Calculated properties

[LAK on r2SCAN geometries] antimony-doped Zn2SnO4 (P4122) with Sb substituting on 3.12% of Zn sites (7.7×10²⁰ cm⁻³), periodic supercell, dopant charge state q = 0, site next to 4 O, undoped r2SCAN cell parameters, site point group 2, SOC not included (remark: not checked against measurements): calculated mean energy of the in-gap impurity band above the valence band maximum = 1.03 eV, calculated E_min − E_VBM for the impurity band in the gap = 0.80 eV, calculated top of the impurity band in the band gap, measured from the valence band maximum = 1.09 eV, proportion of in-gap impurity band states occupied by electrons = 100 %, in-gap IB weight on Sb = 29 %, degree of localisation of the in-gap impurity band on the atoms neighbouring Sb = 47 %
[r²SCAN] BP (F-43m) with Mg on 3.12% of the B sites (1.3×10²¹ cm⁻³), periodic array of neutral dopants, at the undoped r2SCAN lattice, no spin-orbit coupling (remark: not checked against measurements; its carriers are neither clearly free nor bound; the valence band edge is ill-defined): calculated mean energy of the in-gap impurity band above the valence band maximum = 0.08 eV, calculated E_min − E_VBM for the impurity band in the gap = -0.10 eV, calculated top of the impurity band in the band gap, measured from the valence band maximum = 0.34 eV, proportion of in-gap impurity band states occupied by electrons = 60 %, in-gap IB weight on Mg = 3 %, degree of localisation of the in-gap impurity band on the atoms neighbouring Mg = 29 %
[TASK on r2SCAN geometries] S-substituted 4H-SiC (P63mc, 6.25% of C atoms replaced, dopant density 3.0×10²¹ cm⁻³), neutral dopant in a periodic supercell, hexagonal site with 4 Si neighbors, undoped r2SCAN lattice parameters, 3m site symmetry, without SOC (remark: not checked against measurements; the structure may be peculiar to so small a cell; another form is close in energy, and other methods may prefer it): calculated mean energy of the in-gap impurity band above the valence band maximum = 1.43 eV, calculated E_min − E_VBM for the impurity band in the gap = 0.28 eV, calculated top of the impurity band in the band gap, measured from the valence band maximum = 2.00 eV, proportion of in-gap impurity band states occupied by electrons = 100 %, in-gap IB weight on S = 8 %, degree of localisation of the in-gap impurity band on the atoms neighbouring S = 38 %
[r²SCAN] R3m-structured InGaZnO4 with 7.7×10²⁰ B atoms per cubic centimeter in place of 6.25% of its Ga atoms, host crystal with unmixed Ga and Zn layers at its undoped r2SCAN lattice constants, regularly spaced neutral dopants on sites with mirror symmetry only, without spin-orbit effects (remark: not checked against measurements; the valence band edge is ill-defined): calculated mean energy of the in-gap impurity band above the valence band maximum = 0.23 eV, calculated E_min − E_VBM for the impurity band in the gap = 0.20 eV, calculated top of the impurity band in the band gap, measured from the valence band maximum = 0.26 eV, proportion of in-gap impurity band states occupied by electrons = 100 %, in-gap IB weight on B = 0.0 %, degree of localisation of the in-gap impurity band on the atoms neighbouring B = 28 %
[r²SCAN] O-substituted 4H-SiC (P63mc, 2.78% of C atoms replaced, dopant density 1.3×10²¹ cm⁻³), uncharged dopants in a regular array, each on a quasi-cubic site next to 4 silicon atoms, r2SCAN lattice as before doping, mirror-only site symmetry, SOC ignored (remark: not checked against measurements; another form is close in energy, and other methods may prefer it): calculated mean energy of the in-gap impurity band above the valence band maximum = 1.19 eV, calculated E_min − E_VBM for the impurity band in the gap = 0.96 eV, calculated top of the impurity band in the band gap, measured from the valence band maximum = 1.35 eV, proportion of in-gap impurity band states occupied by electrons = 100 %, in-gap IB weight on O = 19 %, degree of localisation of the in-gap impurity band on the atoms neighbouring O = 38 %
[TASK on r2SCAN geometries] GaN:As (P6₃mc) with [As] = 6.1×10²⁰ cm⁻³ (1.39% of N sites), periodically repeated neutral dopants, lattice constants fixed at the undoped r2SCAN values, no SOC (remark: not checked against measurements): calculated mean energy of the in-gap impurity band above the valence band maximum = 0.12 eV, calculated E_min − E_VBM for the impurity band in the gap = 0.04 eV, calculated top of the impurity band in the band gap, measured from the valence band maximum = 0.23 eV, proportion of in-gap impurity band states occupied by electrons = 100 %, in-gap IB weight on As = 20 %, degree of localisation of the in-gap impurity band on the atoms neighbouring As = 13 %
[TASK on r2SCAN geometries] 4H-SiC (P63mc) with Se on 2.78% of the Si sites (1.3×10²¹ cm⁻³), periodic array of neutral dopants, site beside 4 C (quasi-cubic), at the undoped r2SCAN lattice, site symmetry 3m, no spin-orbit coupling (remark: not checked against measurements; another form is close in energy, and other methods may prefer it): calculated mean energy of the in-gap impurity band above the valence band maximum = 2.17 eV, calculated E_min − E_VBM for the impurity band in the gap = 1.66 eV, calculated top of the impurity band in the band gap, measured from the valence band maximum = 2.59 eV, proportion of in-gap impurity band states occupied by electrons = 100 %, in-gap IB weight on Se = 22 %, degree of localisation of the in-gap impurity band on the atoms neighbouring Se = 46 %